Computed values

compound; system; method; remark; result
amorphous hydrogenated silicon carbonitride (a-SiCN:H) containing 21 at.% hydrogen (Si46N32C26H28 model); reaction Si-C + HCl → Si-Cl + H-C of one molecule with one Si-C bond, single site chosen for low TS energy, bond length: 1.94 Å, attacked Si coordination: 2 N + 2 C, leaving C coordination: 4 Si, angles to the bond at that C: 85°, 91°, 134°; r²SCAN on r²SCAN+rVV10 geometries; "the same calculation in r2SCAN+rVV10 missed its lab check on reaction energies; the glass is a bond-switching model; this glass's gap and easiest reactions may be those of defects"; reaction energy relative to the gas-phase molecule and the pristine glass (negative = exothermic) 0.23 eV
O dangling bond (backed by three Hf) with added H near the interface of amorphous HfO2 on monolayer WS2; 1.9 Å into the a-HfO2 from interface 1; HSE06+D3(BJ); "one site in one model; shallow levels aren't counted; a lower structure may be missing"; stable net charge for a Fermi energy anywhere between the band edges of the WS2 monolayer 0.00 e
α-Al2O3; carbon–vacancy defect pair (CAl–VO), total magnetic moment 0 μB for q = +1 and 1 μB for q = 0, metastable configuration at q = +1; DD-r²SCAN; "it has rearranged away from the named sites; one charge is never the lowest (negative U); such values missed their lab check"; "PL band width W(0 K) for electron capture by the +1 state 0.89 eV; emission bandwidth at 0 K for hole capture by a center of charge 0 0.87 eV"
P at the Σ11 (113) symmetric tilt grain boundary about [1-10] in bcc Mo; one impurity atom per 0.99 nm²; r²SCAN; this method missed its lab check; segregation energy at the most stable site, relative to a substitutional site in bulk Mo (negative = favorable segregation) -2.22 eV